Computed values

[DFT (r2SCAN)] β-gallium oxide, Mg(Ga)–V(Ga), on Ga bonded to 4 O at 1.84 Å on average and Ga bonded to 6 O at 2.00 Å on average, magnetization 2 μB per cell at charge -2 and 1 μB per cell at charge -3, not the lowest-energy form at charge -3 (remark: the pair isn't bound at some charges; the host also self-traps holes; its two charges lie on unlike sites; such barriers missed their lab check, and real ones can be far lower): Marcus capture barrier (hole capture at charge -3) = 0.16 eV
[HSE06-D3(BJ)//r2SCAN+rVV10] hydroxylated α-Al2O3 (0001) with a bridging OH density of 15.3 nm⁻², reaction O-H* + O-Si(OH)3* → (O)2Si(OH)2* + H2O (condensation; following O-H* + SiCl4 → O-SiCl3* + HCl and then O-SiCl3* + H2O → O-SiCl2(OH)* + HCl and then O-SiCl2(OH)* + H2O → O-SiCl(OH)2* + HCl and then O-SiCl(OH)2* + H2O → O-Si(OH)3* + HCl; the grafted Si is bonded to one O of the surface), in-plane supercell area of 1.37 nm²: theoretical gap of the thin slab with its surface states (before the step) = 6.11 eV, highest occupied level of the slab (before the step, relative to vacuum) = -7.37 eV, lowest unoccupied level of the slab (before the step, relative to vacuum) = -1.26 eV, theoretical gap of the thin slab with its surface states (after the step, with any gaseous product gone) = 5.59 eV, highest occupied level of the slab (after the step, with any gaseous product gone, relative to vacuum) = -6.37 eV, lowest unoccupied level of the slab (after the step, with any gaseous product gone, relative to vacuum) = -0.78 eV
[DFT (r2SCAN)] carbon (Fd-3m), Be(C)–H(i), charge 0, Cs symmetry, atom: the defect's H, with 1 C and 1 Be as neighbours (remark: may depend on the cell's size and k-points): bond angle C-H-Be = 107 degrees
[hybrid DFT (HSE06)] substitutional chlorine impurity (Cl_O) in an amorphous oxide of In and Zn in the atomic ratio 1:5, mean over sites, Fermi level at the conduction band minimum, against ½Cl2 and ½O2 (remark: a learned potential made the glass; not checked against measurements; the sites that gave a value needn't be typical; some sites trap no further electrons; some of its traps are shallow in r2SCAN, and may ionise in a larger cell): formation energy (charge -1) = 3.38 eV
[r2SCAN-D4/SMD//B3LYP-D4] HF2⁻-induced splitting of Si(OH)2F-OSi(OH)3 (SiO2 model cluster) at its Si–O bond under aqueous conditions, associative attack at 1 molar etchant, with 6 more water molecules included explicitly (remark: this method missed its lab check): Gibbs energy barrier at 25 °C (largest rise from the reactants or any minimum reached first) = 43.1 kJ/mol, log10 of the Eyring rate per bond in s⁻¹ (25 °C, 1 mol/L of etchant) = 5.2
[DFT (r2SCAN)] amorphous Ga-Zn oxide (Ga:Zn = 1:1), O atom (bonded to 2 Ga and 1 Zn; 3.08 Å from the defect) at an O vacancy holding one H (charge -1; as H on metal; the missing O was bonded to 1 Ga and 2 Zn; nearest metals Ga at 1.7 Å, Zn at 2.0 Å, Zn at 2.3 Å, Zn at 2.8 Å and Ga at 3.6 Å) (remark: such values missed their lab check; a learned potential made the glass; it may ionize in a larger cell; metals trap two of the electrons): quadrupole coupling C_Q of ¹⁷O = 4.92 MHz, field-gradient asymmetry η = 0.40
[ωB97M-V/SMD//B3LYP-D4] transformation of H2O2 plus SiCl(OH)2(NHSiH3) into SiH3(NH2) plus SiCl(OH)2(OOH) under aqueous conditions, pure water as a continuum only, non-dissociated solutes at 1 mol/L (remark: checked against only a few measurements): Gibbs energy of reaction at 25 °C = -5.3 kJ/mol, electronic energy of reaction = -1.3 kJ/mol
[r2SCAN-D4//ωB97X-D3(BJ)] gas-phase dissociative ionization e⁻ + VPhCl3 → VPhCl2 + Cl⁺ + 2 e⁻ (remark: not checked against measurements): thermochemical threshold energy at 0 K = 16.77 eV
[RPBE on rescaled rev-vdW-DF2 geometries] Rh in place of one Ti atom 2.2 Å below the Ti(0001) surface (remark: the same calculation in rev-vdW-DF2 missed its lab check on pure metals; magnetic, but relaxed without spin): substitution energy (Rh taken from solid Rh, Ti returned to solid Ti) = -0.92 eV, segregation energy (from the like site 4.5 Å deep, negative if this site is favored) = 0.07 eV
[G0W0@ωB97X-D3(BJ)//ωB97X-D3(BJ)] gaseous AlBr3(NCMe), name: (acetonitrile)tribromoaluminium (remark: not checked against measurements): binding energy of occupied level 8 (counted from the highest, with levels of like energy grouped) = 18.0 eV, binding energy of occupied level 9 (counted from the highest, with levels of like energy grouped) = 19.6 eV, binding energy of occupied level 10 (counted from the highest, with levels of like energy grouped) = 23.2 eV, binding energy of occupied level 11 (counted from the highest, with levels of like energy grouped) = 26.9 eV, binding energy of occupied level 12 (counted from the highest, with levels of like energy grouped) = 31.3 eV
[ωB97M-V//ωB97X-D3(BJ)] gas-phase reaction TiHF3 + H2 → TiH2F2 + HF (remark: this method missed its lab check on transition metals' reaction enthalpies): reaction enthalpy at 298 K = 201.5 kJ/mol, Gibbs energy of reaction at 100 °C and 1 bar = 191.8 kJ/mol, Gibbs energy of reaction at 200 °C and 1 bar = 189.3 kJ/mol, Gibbs energy of reaction at 300 °C and 1 bar = 187.0 kJ/mol, Gibbs energy of reaction at 400 °C and 1 bar = 184.7 kJ/mol
[vdW-DF2] adsorbed SiH2Cl2 on bare Cu(110), coverage 0.93 × 10¹⁴ cm⁻², molecular state (remark: at best metastable, as a reacted form is lower in r2SCAN+rVV10): shortest bond from adsorbate H to surface Cu = 1.71 Å
[PBEsol on HSE06 geometries] 4H-silicon carbide (P63mc), pair made of vanadium on the silicon site and a fluorine interstitial, 4H polytype, charge -2, spin 1, on the hexagonal site of Si, about Cs symmetry, nucleus: Si with 4 C at 1.82 to 1.90 Å, 3.11 Å from the atom with the most spin, mean of 2 alike: net spin on the atom (in its Voronoi cell) = 0.008 electrons
[hybrid DFT (HSE06)] HfZrO4 (Pc), vacancy of Hf, net spin 0 μB at charge 0 and 1 μB at charge -1 (remark: the same atoms are lower as another defect): mass-weighted displacement ΔQ between the charge states (0/-1) = 6.06 amu^½ Å, largest displacement of an atom between the charge states (0/-1) = 1.03 Å
[rev-vdW-DF2] atomic H on Si-terminated tetragonal WSi2(112) with 9.6 H per nm² preadsorbed, in-plane cell area 1.24 nm² (remark: this method missed its lab check on clean surfaces; the layer rearranges into a higher form than its reference, and a lower one may exist): formation energy (against H2(g)) = 0.01 eV, change in adsorption energy from the clean surface (positive if weaker) = 0.58 eV
[r2SCAN on HSE06 geometries] rutile germanium dioxide, Ir(Ge), charge 0, spin 1/2, about D2h symmetry, nucleus: Ge with 6 O at 1.86 to 1.92 Å, 2.92 Å from the atom with the most spin, mean of 2 alike: quadrupole coupling eQVzz/h of ⁷³Ge = -21.5 MHz, net spin on the atom (in its Voronoi cell) = -0.001 electrons
[rev-vdW-DF2 with spin-orbit coupling] GaSe-type Ga2SSe bilayer in AbbA BccB stacking with the layers facing each other through their Se planes, each layer Se-Ga-Ga-S from the interface outward, stacking listed bottom to top, anions in uppercase (remark: not checked against measurements): theoretical band gap = 1.6 eV
[DFT (r2SCAN)] amorphous indium gallium zinc oxide with an atomic ratio of In:Ga:Zn = 3:1:1, O atom (bonded to 2 In and 2 Ga; 2.57 Å from the defect) at interstitial H (charge +1; as a hydroxyl; nearest metals Ga at 2.4 Å, In at 2.6 Å, Ga at 2.6 Å, In at 2.9 Å and In at 2.9 Å) (remark: such values missed their lab check; a learned potential made the glass): quadrupole coupling C_Q of ¹⁷O = 2.16 MHz, field-gradient asymmetry η = 0.58
[LAK on r2SCAN geometries] amorphous indium gallium zinc oxide with an atomic ratio of In:Ga:Zn = 2:1:3, In atom (bonded to 6 O; 2.61 Å from the defect) at interstitial H (charge +1; as a hydroxyl; nearest metals Zn at 2.4 Å, Zn at 2.4 Å, In at 2.5 Å, In at 2.6 Å and In at 2.7 Å) (remark: such values missed their lab check, which had only other elements; a learned potential made the glass; the sign means little, as η is near 1): quadrupole coupling C_Q of ¹¹⁵In = -134 MHz
[ωB97M-V/C-PCM//B3LYP-D4] oxidative attack of H2O2 on the Si–Ge bond of the SiH2(GeH3)–GeH3 cluster model of SiGe in water, stepwise oxidation mechanism, 6 additional explicit waters, etchant concentration 1 mol/L (remark: this method missed its lab check; the change with temperature is unreliable; ωB97M-V's barriers for Ge and SiGe are far above those from measured etch rates): log10 of the Eyring rate per bond in s⁻¹ (80 °C, 1 mol/L of etchant) = -7.9
[r2SCAN+rVV10] Si(111):H (1 H per top Si), etch step (*Si)Si(OH)3 + H(g) → *Si• + SiH(OH)3(g) (H• breaking the last Si-Si back bond), simulation cell of 1.15 nm²: change in the cell's outward dipole (after the step, with any gaseous product gone, from the surface before the step) = -0.03 e Å
[r2SCAN on HSE06 geometries] B1 magnesium oxide, Na(Mg)–V(Mg), charge 0, spin 3/2, about Cs symmetry, nucleus: O with 6 Mg at 2.09 to 2.16 Å, 2.77 Å from the atom with the most spin: quadrupole coupling eQVzz/h of ¹⁷O = -1.53 MHz, net spin on the atom (in its Voronoi cell) = 0.087 electrons
[HISS] interstitial O near the a-HfO2/a-In3GaZn2O8 interface, interface 2, 1.4 Å into a-HfO2, bonds to 2 Hf + 1 O (q = 0) and to 2 Hf + 1 Zn (q = -2) (remark: one site in one model; the defect moves or rebonds away from this site; not converged with the cell's size; the same calculation in HSE06 missed its lab check): effective correlation energy U (charge -1) = -1.97 eV
[PBEsol on rescaled r2SCAN geometries] Ru (P63/mmc), cleavage through a sheet of Ga on Ru sites in the (0001) plane, 3.95 Ga per nm² or 1 per 4 primitive cells of the plane, neutral cell, cut between atomic planes 2.13 Å apart (remark: not checked against measurements; may be of another magnetic state): relaxed work of separation (both faces together) = 5.23 J/m²
[ωB97M-V//ωB97X-D3(BJ)] gaseous CoCp(CO)(CNMe), name: carbonyl(cyclopentadienyl)(methyl isocyanide)cobalt: change in the cation's energy on relaxing from the neutral's geometry = -0.40 eV
[r2SCAN on HSE06 geometries] ZrSiO4 (I41/amd), F on O's site next to La on Zr's site, charge +1, spin 1/2, about C1 symmetry (remark: the defect's images may have set the spin's place): net spin on all the F atoms = 0.00 electrons, net spin on all the La atoms = 0.01 electrons, net spin on all the O atoms = 1.03 electrons, net spin on all the Si atoms = -0.01 electrons, net spin on all the Zr atoms = -0.02 electrons
[r2SCAN+rVV10] CoCp(CO)2 adsorbed on α-cristobalite SiO2(101) with 4.9 F per nm², coverage 0.61 × 10¹⁴ cm⁻², molecular state (remark: not checked against measurements): adsorption energy (negative if bound) = -0.61 eV
[detailed balance with unit sticking on r2SCAN+rVV10//rev-vdW-DF2] NHNH/Rh(100) adsorption system (remark: the same calculation in rev-vdW-DF2 missed its lab check on binding energies): log10 of the desorption rate constant in s⁻¹ (200 °C) = -18.3, log10 of the desorption rate constant in s⁻¹ (300 °C) = -12.0, log10 of the desorption rate constant in s⁻¹ (400 °C) = -7.7
[ωB97M-V/SMD//B3LYP-D4] NH3-promoted aqueous-phase hydrolysis of the Ta-O linkage in the TaO(OH)2-OTaO(OH)2 cluster representing Ta2O5, 3 extra explicit H2O, [etchant] = 1 M, hydrolysis pathway (remark: this method missed its lab check; includes the metal's uptake of water; the metal may hold too few waters; forms with a further bridge, which can be much lower, were left out): electronic energy of the product complex relative to the separated reactants = -143.0 kJ/mol
[r2SCAN+rVV10//rev-vdW-DF2] CH2N* → CH2* + N*, Al/Cu-terminated η2-CuAl(001), axes b < c < a (remark: the same calculation in rev-vdW-DF2 missed its lab check; a structure isn't fully relaxed): activation barrier from the adsorbed reactant = 1.73 eV
[hybrid DFT (HSE06)] InGaZnO4 (P2/m), vacancy of O next to a vacancy of O, Ga and Zn ordered in rows, charge +1, spin 1/2, on the O site with 3 In and 1 Zn at a mean 2.12 Å and the O site with 3 In and 1 Zn at a mean 2.12 Å, about C2h symmetry, nucleus: In with 5 O at 2.12 to 2.20 Å, with the most spin, mean of 2 alike (remark: this charge is never the stable one; the isotropic part lacks core polarization): isotropic ¹¹⁵In hyperfine coupling a = 1145 MHz, axial ¹¹⁵In hyperfine coupling b (A∥ = a + 2b) = 32.3 MHz
[HSE06 ΔSCF on r2SCAN+rVV10 geometries] ZnO(10-10) (wurtzite), fluorinated, 11.9 F per square nanometre, surface Zn atom (bonded to O and 2 F, and to O of the adsorbate; 0.3 Å below the adsorbate-free surface's top heavy atom) beside intact adsorbed acetylacetone (enol), coverage 0.75 × 10¹⁴ cm⁻² (remark: its lab check passed, but had no case like this; the surface is metastable, as it has a lower form; its calibration, in a metal, may not carry over; at best metastable, as a reacted form is lower; a bond of the surface opens): core-level Zn 2p3/2 binding energy (from the vacuum level of the adsorbate-free surface, calibrated to one measured line) = 1028.74 eV